DFT results

Q: What does r2SCAN meta-GGA give for CaAu (space group Cmcm)?
A: The vibrational free energy at 50 K is 19 meV per atom, the vibrational free energy at 100 K is 12 meV per atom, the vibrational free energy at 200 K is -17 meV per atom, the vibrational free energy at 298 K is -58 meV per atom, the vibrational free energy at 600 K is -227 meV per atom and the vibrational free energy at 1000 K is -511 meV per atom.

Q: What does r2SCAN+U give for Cr3BO6 (space group Pnma)?
A: The dNN(B–O) is 1.44 Å and the dNN(Cr–O) is 1.89 Å.